Computed values

r²SCAN predicts that the Ta3VNi2 (011) surface (space group Fmm2) has a surface energy of 2.85 J/m2.